First-principles data

Formula, Symmetry, Method, Result
InSbSe3, "Pnma, no. 62", G0W0@r2SCAN, "complexity factor of the electrons by G0W0 2.9; electron mass by G0W0, in the lightest direction 0.19 mₑ; electron mass by G0W0, in the heaviest direction 1.25 mₑ; assured complexity factor of the electrons by G0W0 2.9; assured density-of-states mass of the electrons by G0W0 0.78 mₑ"
Ti2K6O7, "P2_1/c, no. 14", G0W0@r2SCAN, "complexity factor of the electrons by G0W0 1; electron mass by G0W0, in the lightest direction 0.55 mₑ; assured complexity factor of the electrons by G0W0 1; assured density-of-states mass of the electrons by G0W0 0.66 mₑ"
Ba2La3Ti3NbO15, P3c1, G0W0@r2SCAN, complexity factor of the electrons by G0W0 1.2; assured complexity factor of the electrons by G0W0 1.2; assured density-of-states mass of the electrons by G0W0 3.37 mₑ
In2AgAsS2, "I-4m2, no. 119", G0W0@r2SCAN, "complexity factor of the electrons by G0W0 0.9; electron mass by G0W0, in the lightest direction 0.09 mₑ; electron mass by G0W0, in the heaviest direction 0.11 mₑ; assured complexity factor of the electrons by G0W0 0.9; assured density-of-states mass of the electrons by G0W0 0.09 mₑ"
Ti3MgLa2Sr2O12, "P1, no. 1", G0W0@r2SCAN, "complexity factor of the electrons by G0W0 3.5; electron mass by G0W0, in the lightest direction 0.57 mₑ; assured complexity factor of the electrons by G0W0 2.8; assured density-of-states mass of the electrons by G0W0 1.85 mₑ"
wurtz-kesterite ZnAg2SiS4, -, G0W0@r2SCAN, "complexity factor of the electrons by G0W0 1; electron mass by G0W0, in the lightest direction 0.20 mₑ; electron mass by G0W0, in the heaviest direction 0.24 mₑ; assured complexity factor of the electrons by G0W0 1; assured density-of-states mass of the electrons by G0W0 0.21 mₑ"
HfSnS3, Pnma, G0W0@r2SCAN, "complexity factor of the electrons by G0W0 3.3; electron mass by G0W0, in the lightest direction 0.24 mₑ; electron mass by G0W0, in the heaviest direction 3.74 mₑ; assured complexity factor of the electrons by G0W0 3.3; assured density-of-states mass of the electrons by G0W0 1.41 mₑ"